DFT results

r2SCANh gives orthorhombic calcium niobium nitride (Ca2NbN3) (Cmc21, orthorhombic) a computed width of the largest electronic gap close to E_F of 3.829 eV and a computed gap between the highest occupied and lowest unoccupied levels of 3.829 eV.
vdW-DF3-opt1 predicts that a neutral thallium vacancy defect in tetragonal thallium copper selenide (TlCuSe) (P4/nmm, tetragonal) (24-atom cell, from the pure elements) (remark: doubtful: it includes the strain energy of another functional's geometry) has a defect formation enthalpy ΔH_f of 0.43 eV.